Computed values

We ran DFT (PBE) on Sb incorporated on the Ge sublattice (SbGe) in Sn<sub>2</sub>HfGeN<sub>4</sub> (#8) (1 in every 4 substituted) (remark: doubtful) and found that its substitution energy E<sub>sub</sub> is 2.50 eV.
When Cl substituting for S (next to 3 Re) in SnReS4 (P-6m2) (1 in 16) is calculated with PBE+D3(BJ), the substitution energy E<sub>sub</sub> is 1.23 eV.
We ran DFT (PBEsol) on S incorporated on the Se sublattice (SSe) (3-fold site) in Mo<sub>6</sub>TlSe<sub>8</sub> (#148) (1 in every 16 substituted) and found that its substitution energy E<sub>sub</sub> is -0.50 eV.
We ran PET-OMat-S (machine-learned potential) on P substituting for S in Al4Te2SeS (Pm) (1 in 4) and found that its substitution energy E<sub>sub</sub> is 1.42 eV.